Calculated properties

| Compound | Symmetry | Method | Θ_D (elastic) [K] |
|---|---|---|---|
| K3ScNb2O8 | P-3m1 | PBEsol | 368.6 |
| KRbAuBr3F | Pm | PBEsol | 134.0 |
| LiTa3O8 | No. 8 | SevenNet-0 (machine-learned potential) | 360.8 |
| Mg2CdZnS4 | Cm | SevenNet-0 (machine-learned potential) | 302.9 |
| Zn3Te2Se | No. 71 | PBEsol | 253.0 |
| Pt4Te4SSe3 | No. 8 | rVV10 | 202.7 |
| PtSnSe | No. 29 | PBEsol | 288.4 |
| BaIn2O4 | No. 141 | HSE06 | 281.4 |
| LaAgPt2Al2 | No. 66 | PET-OMat-S (machine-learned potential) | 289.5 |
| ZrAgAl | No. 187 | SOGGA | 383.9 |
| Pb5STe4 | No. 12 | PBEsol | 189.5 |
| MgY2Ag | No. 123 | PBEsol | 264.6 |
| Hf2TiAg | No. 123 | PBEsol | 266.5 |
| MgBeZn2Se4 | No. 160 | PBEsol | 282.9 |
| Ti2Fe3P2 | No. 160 | PBEsol | 621.8 |
| BaCa2FeO5 | No. 71 | PET-OMat-S (machine-learned potential) | 456.2 |